DFT results

HSE06 predicts that NaNbSiO5 (Cc) has a calculated band gap of 4.90 eV.

r²SCAN, of the electrons alone, at long wavelengths gives BiSbTeS2 (R-3m) a birefringence of 1.244 and a refractive index of 4.109.

HSE06 with spin-orbit coupling gives AuCN (P6mm) a share of the conduction edge's spins on one axis in HSE06 of 100 %, a spin splitting at the conduction edge in HSE06 of 26 meV, a band gap with spin-orbit coupling in HSE06 of 1.60 eV, a spin splitting at the valence edge in HSE06 of 0.000 meV, a Rashba coefficient of the conduction edge in HSE06 of 0.89 eV Å and an overall share of the conduction edge's spins on one axis in HSE06 of 50 %.

the Wannier-Mott model (on r²SCAN's masses and permittivity) gives Zn4P5I (I-4) a radius of the exciton by the Wannier-Mott model of 14.8 Å and a binding energy of the exciton by the Wannier-Mott model of 0.054 eV.

r²SCAN+rVV10 predicts that Hg2MoO2F4 (P1) has a formation energy of -1.99 eV per atom.

r²SCAN+U predicts that Li2CuCoO4 (P2/m) has a formation energy of -1.51 eV per atom.

r²SCAN+rVV10 predicts that KNaBe2F6 (P1) has a volume of 13.9 Å³ per atom.

r²SCAN+rVV10, averaged at 300 K predicts that Rb2PbO2 (P-1) has a mean hole mass of 3.10 mₑ.

r²SCAN gives TlLuO2 (R-3m) a density-of-states mass of the electrons of 1.75 mₑ, an electron mass in the lightest direction of 0.39 mₑ, an electron mass in the heaviest direction of 2.58 mₑ, an electrons' distance to the next band at their edge of 3.56 eV, a density-of-states mass of the holes of 1.12 mₑ and a hole mass in the lightest direction of 0.32 mₑ.

r²SCAN+rVV10 gives Cs2Mg(SeO3)2 (R-3m) a volume of 17.1 Å³ per atom.

r²SCAN predicts that ZnHfF6 (R-3) has a calculated least direct gap of 7.43 eV.

r²SCAN gives Bi2Sb2Te3 (R-3m) a net magnetic moment of 0.00 μB per atom.

r²SCAN gives Ti3O3N2F4 (Amm2) a net magnetic moment of 0.00 μB per atom.

r²SCAN predicts that Rb2UTiO6 (P4/nmm) has a volume of 14.5 Å³ per atom.

anisotropic Eliashberg theory in PBEsol gives ordered Ta0.25Nb0.75 (Fm-3m) a superconducting temperature by anisotropic Eliashberg theory of 12.5 K.

r²SCAN predicts that PdAs2H (Pmna) has a volume of 15.1 Å³ per atom.

r²SCAN predicts that Li2AuN3 (R-3m) has a formation energy of -0.30 eV per atom.

r²SCAN gives Li5TlB4 (Pmm2) a formation energy of -0.22 eV per atom.

r²SCAN gives RbIrSn2 (Cmcm) a calculated band gap of 0.00 eV.

r²SCAN, of the electrons alone, at long wavelengths gives K3Au3Sb2 (R-3m) a birefringence of 0.366 and a refractive index of 3.135.

r²SCAN+rVV10 with independent particles and HSE06's gap, at long wavelengths gives BeSn2OF4 (P-1) a long-wave birefringence by independent particles of 0.070 and a long-wave refractive index by independent particles of 1.90.

TASK predicts that SrOI2 (R3m) has a calculated excess of the least direct gap over the band gap in TASK of 0.34 eV.

r²SCAN predicts that Ge2AsP3 (Pnma) has a calculated band gap of 1.54 eV.

r²SCAN predicts that Li15Cu8Si8 (F-43m) has a volume of 12.4 Å³ per atom.

r²SCAN+rVV10 gives Rb3IF2 (P-3m1) a density of 4.07 g/cm³, an energy above competing phases of 79 meV/atom and a cohesive energy of 3.39 eV/atom.

PBEsol predicts that PbLaLuS4 (Pnma) (remark: without LO-TO splitting) has a highest zone-center phonon frequency of 313 cm⁻¹.

r²SCAN predicts that potassium monouranate (I4/mmm) (remark: without LO-TO splitting) has a highest zone-center phonon frequency of 689 cm⁻¹.

r²SCAN predicts that calcium imide (Pnma) has a density of 2.68 g/cm³, an energy above competing phases of 32 meV/atom and a cohesive energy of 3.96 eV/atom.

r²SCAN+rVV10 gives CsTi2Bi2H (P4/mmm) a density of 7.00 g/cm³, an energy above competing phases of 14 meV/atom, a cohesive energy of 3.44 eV/atom and a states at Fermi level of 0.45 per eV per atom.

r²SCAN+rVV10 predicts that KSrBr3 (R-3) has a net magnetic moment of 0.00 μB per atom.

r²SCAN predicts that Ba3Pd2 (R3m) has a formation energy of -0.47 eV per atom.

r²SCAN predicts that SrMg3Pd (P4/mbm) has a share of sunlight that a flat surface absorbs of 20 %, a plasmonic quality −ε1/ε2 at 633 nm of 2.41, a reflectance at 633 nm of 83 %, a transmittance of daylight through a film 10 nm thick of 49 %, a contrast of the reflectance between polarisations at 633 nm of 7 points and a ratio of the second-greatest to the greatest of the three principal plasma energies of 0.64.